First-principles data

Calculations on NiSrSi₂ (space group Cmcm) with DFT (PBE) yield a formation enthalpy of -0.51 eV atom⁻¹.